Computed values

Crystal & Symmetry & Case & Theory & Remark & Result \\
\hline
rutile GeO$_2$ & P4$_2$/mnm, #136 & Si–Ga complex (Si$_\text{Ge}$–Ga$_\text{Ge}$), charge 0, spin 1/2, about Cs symmetry, nucleus: Ge with 6 O at 1.83 to 2.05 Å, 2.05 Å from the atom with the most spin & PBEsol on HSE06 geometries & - & C$_Q$(⁷³Ge) -16.1 MHz; spin-up minus spin-down electron count in the atom's Voronoi cell -0.004 electrons \\
hydroxylated α-cristobalite SiO$_2$(101) (single silanols, 4.9 OH/nm²) & - & reaction Y-O-H* + SiCl4 → Y-O-SiCl3* + HCl (next cycle's ligand exchange; following O-H* + YCp3 → O-Y(C5H5)2* + CpH and then O-Y(C5H5)2* + H2O → O-Y(C5H5)(OH)* + CpH and then O-Y(C5H5)(OH)* + H2O → O-Y(OH)2* + CpH; the grafted Y is bonded to three O and one OH of the surface), cell area 1.63 nm² & HSE06-D3(BJ)//r²SCAN+rVV10 & r2SCAN+rVV10 missed its lab check on barriers; a barrierless path may exist; a higher saddle may lie on the way; a surface group had already gained or lost an atom, unlike in the equation; the starting fragment isn't quite the equation's & E(TS) − E(adsorbed reactants) 0.67 eV; energy of the transition state with respect to the infinitely separated reactants -0.47 eV; ΔE‡_rev (from an intermediate) 1.33 eV; maximum rise in energy from any state to a later one on the full reaction and desorption profile 0.71 eV \\
corundum (Al$_2$O$_3$) & - & La–Hf complex (La$_\text{Al}$–Hf$_\text{Al}$), spin-1/2 center with charge +2 and roughly C1 symmetry & r²SCAN on HSE06 geometries & - & total spin population on the Al atoms -0.01 electrons; total spin population on the Hf atoms 0.00 electrons; total spin population on the La atoms 0.04 electrons; total spin population on the O atoms 0.98 electrons \\
zinc on the hafnium site near the interface of a-HfO$_2$ on a-InGa$_3$Zn$_2$O$_8$ & - & 1.3 Å from interface 2 in a-HfO$_2$, coordinated by 6 O & HSE06 & one site in one model; a metastable level; not converged with the cell's size; this method missed its lab check & energy of the vertical -1 → -2 charge transition level measured from the valence band edge of amorphous InGa$_3$Zn$_2$O$_8$ 2.61 eV; E$_{rel}$ (q: -1 → -2, after the vertical transition) 1.31 eV; energy of the vertical -2 → -1 charge transition level measured from the valence band edge of amorphous InGa$_3$Zn$_2$O$_8$ 0.32 eV; E$_{rel}$ (q: -2 → -1, after the vertical transition) 0.98 eV; mass-weighted displacement ΔQ between charge states -1 and -2 4.2 amu^½ Å \\
third reaction intermediate for H$_3$PO$_4$-induced rupture of the Sn-O bond in a Sn(OH)$_3$-OSn(OH)$_3$ cluster representing SnO$_2$, in aqueous solution & - & no further explicit waters, etchant at 1 mol/L, a path on which the metal first binds the new group; at this point: with the bond whole and a new group other than water on the metal & ωB97M-V/SMD//B3LYP-D4 & - & Sn-O Wiberg bond order (bond to the leaving group) 0.32; net atomic charge of the tin centre from intrinsic atomic orbitals 2.01 e; IAO atomic charge on the departing O atom -0.84 e \\
bare Ti(0001) & - & ordered monolayer of the carboxylic acid C11H5F17O2 (R-COOH → RCOO* + ½ H2, R = 1H,1H,2H,2H-perfluorodecyl), 2.25 molecules per nm², 1 per cell & rev-vdW-DF2 & this kind of calculation missed its lab check; r2SCAN+rVV10's magnetism here may be an artefact; such tilts were far too large; a carboxylate has bent over, and binds through its carbon too; without spin, though the layer may be magnetic & polar angle of the tail axis measured from the substrate normal 60 ° \\
bixbyite In2O3 & Ia-3 & Ga on In's site next to a vacancy of In, on the In site with 6 O neighbours at a mean 2.19 Å and the In site with 6 O neighbours at a mean 2.19 Å, net spin 0 μB at charge -1 and 1 μB at charge -2, in a metastable form at charge -1 & r2SCAN & a lower electronic state was found; one charge is never the lowest (negative U); such values missed their lab check & Franck–Condon shift d$_{FC}$ in charge state -1, from the geometry of charge state -2 1.21 eV \\
the gas-phase ion-pair formation e⁻ + BMe3(PMe3) → BMe2(PMe3)⁺ + CH3⁻ + e⁻ & - & - & PBE0-D3(BJ)//ωB97X-D3(BJ) & not checked against measurements & thermodynamic threshold (T = 0 K) 8.38 eV \\
amorphous InGaZnO4 of low density (5.53 g/cm³) & - & O atom (neighbours Ga at 1.77 Å (which has 3 O), In at 2.18 Å (5 O), In at 2.21 Å (5 O); 2.66 Å from the defect) at an O vacancy (charge +2; the missing O was bonded to 1 In, 1 Ga and 2 Zn; nearest metals Ga at 2.4 Å, In at 2.5 Å, Zn at 2.5 Å, Zn at 2.8 Å and Ga at 3.2 Å), 1 eV broadening, energy scale calibrated to ZnO's measured peak & LAK with a full core hole on r²SCAN geometries & not checked against measurements; a learned potential made the glass & σ$_{peak}$ (O K-edge absorption, 1st of 4 peaks) 1.01 Mb; σ$_{peak}$ (O K-edge, 2nd of 4 peaks) 0.77 Mb; absolute height of the 3rd of 4 oxygen K-edge absorption peaks 0.59 Mb; photoabsorption cross-section σ at O K-edge peak 4 of 4 0.38 Mb \\
SiH2Cl adsorbed on Si-terminated tetragonal WSi2(112) precovered with 12.9 O per nm² & - & 1.24 nm² cell & RPBE//rev-vdW-DF2 & the same calculation in rev-vdW-DF2 missed its lab check on clean surfaces; the surface itself rearranges; may include a further rebuilding of the surface & formation energy w.r.t. SiH$_4$(g) + HCl(g) + H$_2$(g) -0.17 eV; shift in adsorption energy vs. the clean surface (positive if weaker) 1.03 eV \\
hexagonal La2O3 & P-3m1 & Al on La's site next to Ge on La's site, charge -3, at a 4-fold site of O, C1 symmetry, local vibrational mode: the 4th highest of 4 & r2SCAN & its lab check passed, but had no case like this & harmonic frequency 622 cm-1 \\
clean Ge(100)-p(2×2) buckled-dimer surface after addition of 3.1 Cl atoms per nm² & - & recoil ejection of GeCl from the surface, center-of-mass impulse on GeCl along the outward normal, with its Ge atom 2.03 Å below the highest atom and 3 Ge-Ge bonds to the substrate, cell area 1.28 nm², T = 0 K & r2SCAN & this method missed its lab check on differences between elements' cohesive energies & energy to remove a neutral GeCl fragment to infinity without any relaxation 4.70 eV \\